Computed values

LDA gives AuCuZn<sub>2</sub> (Pmmn, no. 59) a density of states within about 0.2 eV of the Fermi energy of 0.279 states/eV per atom.
WC predicts that a Co<sub>3</sub>Al(110) slab (Fm-3m, no. 225) (thickness t = 4.0 Å) has a density of states within about 0.2 eV of the Fermi energy of 1.183 states/eV per atom, a spin polarization ratio near the Fermi energy of -54.29 % and a largest single-site spin moment (m<sub>max</sub>) of 1.727 μ_B.
HSE06 gives a (11-20) thin film of CaNiSi<sub>2</sub> (thickness ≈ 8 Å, indices referred to the ordered cell, Sr substituted for the outermost Ca) a density of states within about 0.2 eV of the Fermi energy of 0.294 states/eV per atom.
BEEF-vdW gives a MnPt<sub>2</sub>Al<sub>4</sub>(0001) slab (R-3m, no. 166) (thickness t = 13.5 Å) a density of states within about 0.2 eV of the Fermi energy of 0.491 states/eV per atom, a spin polarization ratio near the Fermi energy of -68.94 % and a largest single-site spin moment (m<sub>max</sub>) of 2.306 μ_B.
HSEsol gives an In<sub>4</sub>Sn<sub>5</sub>(010) slab (C2/m, no. 12) (thickness t = 4.8 Å) a density of states within about 0.2 eV of the Fermi energy of 0.370 states/eV per atom.
r²SCAN-L gives V<sub>4</sub>WRu (Cmmm, no. 65) a density of states within about 0.2 eV of the Fermi energy of 0.512 states/eV per atom.
MVS predicts that Ni<sub>4</sub>Al (I4/m, no. 87) has a density of states within about 0.2 eV of the Fermi energy of 1.289 states/eV per atom.
r2SCAN predicts that the (101) surface of Ir3Si (I4/mcm) (6.6 Å film) has a density of states within about 0.2 eV of the Fermi energy of 0.781 states/eV per atom.
LDA predicts that a (10-10) film of Sc3IrGa2Al3 (about 12 Å thick (on the ordered crystal's own axes), with In for the outermost Ga) has a density of states within about 0.2 eV of the Fermi energy of 0.775 states/eV per atom.
OFR2 gives the (001) surface of Ca6Zn5Sn (Immm) (7.7 Å film) a density of states within about 0.2 eV of the Fermi energy of 0.797 states/eV per atom.
LDA predicts that a WCr(001) slab (Imma, no. 74) (thickness t = 4.3 Å) has a density of states within about 0.2 eV of the Fermi energy of 1.194 states/eV per atom.
PBEsol gives a SrMgLaIn(110) slab (P4mm, no. 99) (thickness t = 5.6 Å) a density of states within about 0.2 eV of the Fermi energy of 1.360 states/eV per atom.